compound; case; functional; remark; result
Ru(0001) surface with a monolayer of hydrogen adsorbed at fcc hollow sites; "C atom (in a molecule with no bond to the surface; bonded to 2 H, N and C; one of 2 alike) of intact adsorbed trimethyl(pyrrolidino)silane, coverage 0.99 × 10¹⁴ cm⁻²"; PBEsol ΔSCF on r²SCAN+rVV10 geometries; "its lab check passed, but had no case like this; the hole is probably overscreened in this small cell"; C 1s core-level binding energy relative to EF (calibrated against one experimental peak) 285.00 eV
AlN(0001) with 3/4 ML of F (1 ML = one per top-layer Al atom); "C atom (bonded to 3 H and N; C-N 1.45 Å; one of 6 alike) of intact adsorbed Hf(NMe2)4, coverage 1.00 × 10¹⁴ cm⁻²"; PBEsol ΔSCF on r²SCAN+rVV10 geometries; "its lab check passed, but had no case like this; the slab has an unscreened polarization field; partly dissociated, with a bond stretched by over 18%; the slab's own field lowers the top's lines by roughly 0.55 eV against the substrate's; a bond of the surface opens"; EB(C 1s) (adsorbate-free surface E_vac = 0, calibrated to one experimental line) 291.29 eV